| Crystal | Space group | Case | Functional | Remark | E(pair) − E(isolated defects) [eV] |
|---|---|---|---|---|---|
| Al2B12CN13 | P1 | close pair | MACE-MPA-0 (machine-learned potential) | doubtful: it includes the strain energy of another functional's geometry | -0.300 |